Relaxed structures from a DFT study of these cases:
- tricarbonyl(trimethylenemethane)ruthenium adsorbed on a full inhibitor layer of aniline (bound by aniline → C6H6N* + H*; 1.7 per nm²) on bare amorphous HfO2
- the reaction Ru(tmm)(CO)3 → Ru(tmm)(CO)2* + CO (Ru(tmm)(CO)3 = tricarbonyl(trimethylenemethane)ruthenium) at a full inhibitor layer of aniline (bound by aniline → C6H6N* + H*; 1.7 per nm²) on bare amorphous HfO2
- the reaction [C6H6N]* + Ru(tmm)(CO)3 → [C6H6N]Ru(tmm)(CO)2* + CO (Ru(tmm)(CO)3 = tricarbonyl(trimethylenemethane)ruthenium) at a full inhibitor layer of aniline (bound by aniline → C6H6N* + H*; 1.7 per nm²) on bare amorphous HfO2
- tricarbonyl(trimethylenemethane)ruthenium adsorbed on a full inhibitor layer of aniline (bound by aniline → C6H6N* + H*; 1.7 per nm²), less one molecule per cell, on bare amorphous HfO2
- the reaction Ru(tmm)(CO)3 → Ru(tmm)(CO)2* + CO (Ru(tmm)(CO)3 = tricarbonyl(trimethylenemethane)ruthenium) at a full inhibitor layer of aniline (bound by aniline → C6H6N* + H*; 1.7 per nm²), less one molecule per cell, on bare amorphous HfO2
- the reaction [C6H6N]* + Ru(tmm)(CO)3 → [C6H6N]Ru(tmm)(CO)2* + CO (Ru(tmm)(CO)3 = tricarbonyl(trimethylenemethane)ruthenium) at a full inhibitor layer of aniline (bound by aniline → C6H6N* + H*; 1.7 per nm²), less one molecule per cell, on bare amorphous HfO2

They can include metastable forms and reference structures, such as a clean host or a free molecule. Learned potentials proposed many of the starting structures, and made any amorphous part.

A slab (C12H19Hf28NO61Ru), relaxed in r2SCAN+rVV10 with the first 49 atoms held:
122
Lattice="11.0452 0 0 -0.3012 10.8186 0 0 0 30" pbc="T T F"
H 3.936 6.808 6
O 4.147 7.473 6.655
H 0.503 1.544 7.021
H 2.618 3.776 7.005
O 1.034 0.885 7.479
O 1.971 3.436 7.627
H 6.892 8.544 7.691
O 1.544 9.102 7.87
O 9.528 8.735 8.066
Hf 3.057 7.979 8.209
H 4.377 10.627 8.22
O 2.018 6.307 8.3
O 4.565 9.685 8.312
O 6.901 8.257 8.61
Hf -0.088 9.996 8.559
O 10.165 4.413 8.75
Hf 2.333 1.742 8.914
O 4.261 1.958 8.916
Hf 1.026 4.792 8.981
H 6.879 6.044 8.958
O 9.872 0.572 9.287
O 6.962 5.309 9.578
O 7.571 2.533 9.751
Hf 8.725 8.243 9.782
O 1.72 0.124 9.932
Hf 5.617 9.168 10.042
O 1.548 3.061 10.13
Hf 8.717 4.309 10.109
O 3.958 7.954 10.117
Hf 5.618 2.347 10.356
O 9.403 6.454 10.389
O 10.53 9.066 10.431
O 5.564 0.263 10.567
Hf 8.797 1.012 10.78
O 7.66 9.826 10.836
O 0.983 5.385 10.872
O 5.046 4.194 10.951
O 6.887 7.56 10.973
O 9.74 2.813 11.216
Hf 6.206 5.764 11.69
O 1.466 8.172 11.661
Hf 0.733 10.249 11.7
Hf -0.152 6.857 11.828
Hf 0.517 3.438 11.92
O 7.726 4.499 11.956
O 4.279 2.079 12.061
O 6.846 1.814 12.203
Hf 3.387 7.977 12.179
O 5.192 9.052 12.168
O 9.903 0.167 12.292
O 0.964 1.474 12.345
O 4.162 6.13 12.343
O 10.318 5.051 12.613
O 2.803 10.203 12.558
Hf 5.146 0.293 12.661
Hf 7.393 8.712 12.748
Hf 3.966 3.949 12.764
O 9.412 8.077 12.795
O 2.03 4.107 13.153
O 6.795 6.881 13.425
Hf 7.455 3.143 13.612
O 6.659 10.435 13.596
O 5.736 4.426 13.688
O 0.434 9.884 13.683
O 0.467 6.892 13.933
Hf 10.718 1.034 13.982
O -0.071 3.104 14.211
O 3.044 8.132 14.227
O 8.739 1.672 14.384
O 4.429 0.217 14.58
Hf 10.401 5.148 14.593
O 3.747 3 14.718
O 8.399 4.725 14.65
Hf 2.242 10.102 14.717
Hf 10.237 8.556 14.752
O 8.032 8.701 14.886
O 1.535 1.108 15.016
O 6.296 2.434 15.14
Hf 1.837 3.137 15.213
Hf 7.581 6.532 15.242
Hf 7.688 10.785 15.254
O 9.71 10.48 15.431
Hf 2.065 6.851 15.458
O 3.652 5.633 15.647
O 1.035 5.06 15.686
O 9.574 6.782 15.661
Hf 5.108 4.29 15.83
O 1.022 8.676 15.813
O 5.715 8.006 15.895
Hf 5.074 1.247 16.22
O 6.505 5.527 16.488
H 10.366 2.457 16.594
C 4.864 8.285 16.628
O 6.665 0.181 16.682
O 2.985 10.657 16.802
O 4.746 2.916 17.233
H 2.57 0.276 17.286
N 1.831 2.907 17.325
C 10.468 3.088 17.472
H 8.355 3.428 17.605
H 2.169 5.975 17.728
H 2.695 3.054 17.84
H 0.919 7.315 17.895
C 0.707 3.314 18.016
C 1.961 7.018 17.989
Ru 3.637 8.727 17.954
C 9.324 3.608 18.062
H 4.326 6.156 18.769
C 4.877 9.759 18.902
C 0.768 4.017 19.233
C 9.413 4.342 19.24
C 2.616 7.424 19.203
C 4 7.056 19.277
H 1.278 9.085 19.547
O 5.629 10.262 19.605
H 1.738 4.183 19.693
H 8.522 4.746 19.703
C 10.665 4.519 19.826
C 2.264 8.683 19.751
H 4.572 7.33 20.156
H 2.748 9.021 20.658
H 10.75 5.066 20.759

A slab (C13H19Hf28NO62Ru), relaxed in r2SCAN+rVV10 with the first 49 atoms held:
124
Lattice="11.0452 0 0 -0.3012 10.8186 0 0 0 30" pbc="T T F"
H 3.936 6.808 6
O 4.147 7.473 6.655
H 0.503 1.544 7.021
H 2.618 3.776 7.005
O 1.034 0.885 7.479
O 1.971 3.436 7.627
H 6.892 8.544 7.691
O 1.544 9.102 7.87
O 9.528 8.735 8.066
Hf 3.057 7.979 8.209
H 4.377 10.627 8.22
O 2.018 6.307 8.3
O 4.565 9.685 8.312
O 6.901 8.257 8.61
Hf -0.088 9.996 8.559
O 10.165 4.413 8.75
Hf 2.333 1.742 8.914
O 4.261 1.958 8.916
Hf 1.026 4.792 8.981
H 6.879 6.044 8.958
O 9.872 0.572 9.287
O 6.962 5.309 9.578
O 7.571 2.533 9.751
Hf 8.725 8.243 9.782
O 1.72 0.124 9.932
Hf 5.617 9.168 10.042
O 1.548 3.061 10.13
Hf 8.717 4.309 10.109
O 3.958 7.954 10.117
Hf 5.618 2.347 10.356
O 9.403 6.454 10.389
O 10.53 9.066 10.431
O 5.564 0.263 10.567
Hf 8.797 1.012 10.78
O 7.66 9.826 10.836
O 0.983 5.385 10.872
O 5.046 4.194 10.951
O 6.887 7.56 10.973
O 9.74 2.813 11.216
Hf 6.206 5.764 11.69
O 1.466 8.172 11.661
Hf 0.733 10.249 11.7
Hf -0.152 6.857 11.828
Hf 0.517 3.438 11.92
O 7.726 4.499 11.956
O 4.279 2.079 12.061
O 6.846 1.814 12.203
Hf 3.387 7.977 12.179
O 5.192 9.052 12.168
O 9.937 0.174 12.282
O 4.16 6.13 12.335
O 0.975 1.486 12.355
O 2.806 10.192 12.547
Hf 5.152 0.296 12.646
O 10.296 5.045 12.592
Hf 3.963 3.946 12.771
O 9.409 8.077 12.837
Hf 7.383 8.724 12.756
O 2.015 4.112 13.181
O 6.772 6.889 13.427
Hf 7.459 3.122 13.612
O 6.675 10.449 13.6
O 5.739 4.409 13.663
O 0.463 9.888 13.708
O 0.483 6.858 13.906
Hf 10.748 1.044 14.007
O -0.062 3.12 14.229
O 3.074 8.126 14.24
O 8.752 1.664 14.363
O 4.432 0.233 14.527
Hf 10.362 5.137 14.568
O 3.765 2.899 14.67
O 8.37 4.712 14.709
Hf 2.273 10.113 14.737
Hf 10.249 8.557 14.78
O 7.938 8.68 14.936
O 1.562 1.173 15.039
O 6.32 2.456 15.165
Hf 1.871 3.231 15.211
Hf 7.574 6.551 15.225
Hf 7.687 10.798 15.283
O 3.462 5.355 15.392
Hf 2.023 6.804 15.361
O 9.704 10.442 15.391
O 9.58 6.782 15.644
Hf 5.084 4.245 15.775
O 0.914 5.051 15.759
O 1.041 8.606 15.834
Hf 5.027 1.205 16.201
O 6.267 5.747 16.376
O 6.609 0.14 16.664
O 3.128 10.615 16.689
H 10.229 3.566 16.937
O 4.678 2.895 17.182
H 8.185 2.291 17.434
C 10.308 2.579 17.377
N 1.684 2.866 17.463
O 2.529 6.925 17.54
H 2.622 10.393 17.474
C 9.154 1.863 17.677
C 0.531 2.1 17.73
H 2.503 2.313 17.712
O 7.362 8.063 17.877
C 2.404 5.885 18.117
C 9.235 0.633 18.322
C 0.592 0.855 18.376
C 6.482 8.385 18.509
H 8.331 0.097 18.582
C 10.491 0.135 18.665
H 1.557 0.491 18.716
H 10.121 4.54 18.937
Ru 1.94 4.461 19.123
H 10.748 6.254 19.172
H 10.274 10.005 19.183
C 10.872 5.194 19.363
C 3.661 3.85 19.679
O 4.669 3.6 20.165
H -0.003 2.689 20.308
C 0.48 4.785 20.566
C 0.714 3.39 20.718
H 1.52 6.683 20.782
C 1.589 5.614 20.946
H 1.294 3.049 21.567
H 2.204 5.31 21.785

A slab (C12H19Hf28NO61Ru), relaxed in r2SCAN+rVV10 with the first 49 atoms held:
122
Lattice="11.0452 0 0 -0.3012 10.8186 0 0 0 30" pbc="T T F"
H 3.936 6.808 6
O 4.147 7.473 6.655
H 0.503 1.544 7.021
H 2.618 3.776 7.005
O 1.034 0.885 7.479
O 1.971 3.436 7.627
H 6.892 8.544 7.691
O 1.544 9.102 7.87
O 9.528 8.735 8.066
Hf 3.057 7.979 8.209
H 4.377 10.627 8.22
O 2.018 6.307 8.3
O 4.565 9.685 8.312
O 6.901 8.257 8.61
Hf -0.088 9.996 8.559
O 10.165 4.413 8.75
Hf 2.333 1.742 8.914
O 4.261 1.958 8.916
Hf 1.026 4.792 8.981
H 6.879 6.044 8.958
O 9.872 0.572 9.287
O 6.962 5.309 9.578
O 7.571 2.533 9.751
Hf 8.725 8.243 9.782
O 1.72 0.124 9.932
Hf 5.617 9.168 10.042
O 1.548 3.061 10.13
Hf 8.717 4.309 10.109
O 3.958 7.954 10.117
Hf 5.618 2.347 10.356
O 9.403 6.454 10.389
O 10.53 9.066 10.431
O 5.564 0.263 10.567
Hf 8.797 1.012 10.78
O 7.66 9.826 10.836
O 0.983 5.385 10.872
O 5.046 4.194 10.951
O 6.887 7.56 10.973
O 9.74 2.813 11.216
Hf 6.206 5.764 11.69
O 1.466 8.172 11.661
Hf 0.733 10.249 11.7
Hf -0.152 6.857 11.828
Hf 0.517 3.438 11.92
O 7.726 4.499 11.956
O 4.279 2.079 12.061
O 6.846 1.814 12.203
Hf 3.387 7.977 12.179
O 5.192 9.052 12.168
O 9.933 0.17 12.281
O 4.156 6.128 12.333
O 0.971 1.484 12.354
O 2.807 10.193 12.544
Hf 5.154 0.296 12.646
O 10.299 5.046 12.593
Hf 3.964 3.948 12.774
O 9.406 8.073 12.846
Hf 7.383 8.724 12.755
O 2.015 4.105 13.185
O 6.766 6.894 13.421
Hf 7.46 3.121 13.615
O 6.675 10.442 13.608
O 5.742 4.419 13.663
O 0.463 9.884 13.705
O 0.49 6.856 13.909
Hf 10.738 1.037 14.004
O -0.068 3.113 14.227
O 3.073 8.136 14.239
O 8.743 1.653 14.368
O 4.427 0.255 14.521
Hf 10.377 5.134 14.569
O 3.764 2.922 14.685
O 8.386 4.703 14.699
Hf 2.278 10.111 14.733
Hf 10.258 8.553 14.786
O 1.555 1.166 15.034
O 7.937 8.668 14.96
O 6.318 2.481 15.169
Hf 1.861 3.205 15.213
Hf 7.587 6.54 15.205
Hf 7.685 10.786 15.295
O 3.505 5.415 15.4
Hf 2.033 6.806 15.368
O 9.707 10.436 15.388
O 9.589 6.774 15.648
Hf 5.096 4.272 15.785
O 0.936 5.038 15.752
O 1.047 8.611 15.836
Hf 5.024 1.228 16.197
O 6.305 5.76 16.391
O 6.601 0.161 16.66
O 3.129 10.628 16.682
H 10.214 3.543 16.953
O 4.68 2.918 17.183
H 8.176 2.257 17.437
C 10.297 2.549 17.378
N 1.673 2.84 17.464
H 2.635 10.388 17.469
O 2.462 6.901 17.563
C 9.145 1.827 17.672
C 0.522 2.07 17.725
H 2.492 2.287 17.713
C 2.347 5.86 18.139
C 9.229 0.589 18.303
C 0.586 0.818 18.358
H 8.328 0.046 18.558
C 10.487 0.093 18.641
H 1.552 0.453 18.694
H 10.099 4.43 19.021
Ru 1.924 4.419 19.141
H 10.273 9.957 19.148
H 10.686 6.155 19.273
C 10.843 5.095 19.44
C 3.665 3.842 19.668
O 4.681 3.611 20.146
H 0.051 2.582 20.342
C 0.489 4.685 20.62
C 0.76 3.294 20.747
H 1.484 6.605 20.843
C 1.585 5.537 20.988
H 1.368 2.957 21.577
H 2.226 5.235 21.808
